Calculated properties

Task: estimate the PBEsol at r²SCAN's lattice result for a vacancy of Sb next to interstitial H in zinc-blende GaSb (space group F-43m) (charge +2, C3v symmetry).
Answer: d(H–Ga) at the defect (64-atom host supercell, 1 k-point) 1.597 angstrom

Task: estimate the HSE06 hybrid DFT result for the (CH)_Se substitutional defect in an isolated GaSe monolayer (remark: such sites, shapes and spins missed their lab check).
Answer: N_↑ − N_↓ (q = +1) 0.0 μ_B, N_↑ − N_↓ (q = 0) 1 μ_B and N_↑ − N_↓ (q = -1) 0.0 μ_B

Q: What does DFT (PBEsol) give for V randomly substituted for Ir in iridium (space group Fm-3m, cubic) (12.0 per 100 lattice sites)?
A: The RMS atomic displacement from lattice sites is 0.04 angstrom and the maximum principal strain relative to the perfect crystal at equal volume, in any cell, ±2 percentage points is 0.1 %.

Task: estimate the HISS result for a tin dopant on a lanthanum site in hexagonal lanthanum sesquioxide (net spin 0 μB at charge +1 and 1 μB at charge 0, in a metastable form at charge +1) (remark: one charge is never the lowest (negative U); such barriers missed their lab check, and real ones can be far lower).
Answer: height of the crossing point above the initial-state minimum in the configuration coordinate diagram, electron capture at q = +1 0.11 eV and Marcus activation energy for electron capture by the defect in charge state +1 0.13 eV

Q: What does PBEsol on rescaled r²SCAN geometries give for the pair of off-center substitutional Cl atoms on Ru sites in Ru (space group #194) (96 atoms in the defect-free supercell) (remark: the same calculation in r2SCAN missed its lab check on indium's pairs in Cu and Ag; may include binding to the vacancy beside Cl; the two sharing one site, which wasn't tried, may be lower)?
A: The binding energy of the lowest-energy configuration found (positive = attractive) is 1.091 eV.

Q: What does transition-state theory on PBEsol give for a single Zr adatom on Rh(110) (remark: the same calculation in r2SCAN+rVV10 missed its lab check on barriers; the adatom is metastable, as it's lower once it enters or rearranges the surface)?
A: The site-to-site jump frequency per path along the second-easiest direction at 25 °C is 4e-15 s⁻¹, the site-to-site jump frequency per path along the second-easiest direction at 100 °C is 8.5e-10 s⁻¹, the site-to-site jump frequency per path along the second-easiest direction at 250 °C is 0.0010 s⁻¹ and the site-to-site jump frequency per path along the second-easiest direction at 400 °C is 2.4 s⁻¹.

Task: estimate the r²SCAN+rVV10 result for the anatase polymorph of TiO2 with substitution of 1 Ti by W and 2 O by N in every 16 formula units (lowest arrangement found, stress-free, space group Pm) (remark: not checked against measurements).
Answer: avg. bond distance for Ti 1.949 angstrom, smallest nearest-neighbor distance around Ti 1.843 angstrom, effective coordination number of Ti 5.9, Δr_max(Ti) from the ideal site 0.14 angstrom, avg. bond distance for W 1.907 angstrom and smallest nearest-neighbor distance around W 1.773 angstrom

Task: estimate the r2SCAN meta-GGA result for interstitial Rh in amorphous Al3O3N (charge +2, mean over cells' lowest sites) (remark: a learned potential made the glass).
Answer: Rh Bader charge 0.55 e and net spin moment 1 μ_B

Task: estimate the r²SCAN+rVV10 result for a Mn adatom on Mg(0001).
Answer: nearest Mg neighbor distance in the transition-state geometry of the most favorable hop 2.84 angstrom, adatom z coordinate at the saddle point of the easiest hop, with the clean surface's topmost atom at z = 0 2.03 angstrom and absolute Hirshfeld spin moment of the adatom at the saddle point of the easiest hop 4.97 μ_B

Q: What does r²SCAN on HSE06 geometries give for a manganese dopant on a hafnium site in zircon-type hafnium(IV) silicate (charge -1, spin 2, about C2v symmetry, nucleus: Si with 4 O at 1.61 to 1.63 Å, 2.85 Å from the atom with the most spin)?
A: The spin-up minus spin-down electron count in the atom's Voronoi cell is 0.001 electrons.

Task: estimate the ωB97X-D3(BJ) result for the gas-phase abstraction (η6-ethylbenzene)(η4-1,3-butadiene)ruthenium + Br → Ru(cyclo[C(CHCH3)CHCHCHCHCH])(CH2CHCHCH2) + HBr (PhEt: ethylbenzene).
Answer: entropy of activation at 298 K with respect to the free reactants (doublet channel, 1 bar standard state) -122.0 J/(mol K) and zero-point energy correction to the activation enthalpy from separated reactants (doublet pathway) -18.9 kJ/mol

Task: estimate the r²SCAN ΔSCF on r²SCAN+rVV10 geometries result for a Zr atom (bonded to 4 N, and to O of the surface) of intact adsorbed Zr(NMe2)4 on OH-terminated 4H-SiC(0001) (one OH per surface Si atom) (coverage 1.02 per nm²) (remark: its lab check passed, but had no case like this; an idealized termination; its calibration, in a metal, may not carry over; at best metastable, as a reacted form is lower; less sure for a transition metal in a compound).
Answer: Zr 3d5/2 core ionization energy (relative to the vacuum level of the surface with no adsorbate, calibrated using one experimental peak) 185.34 eV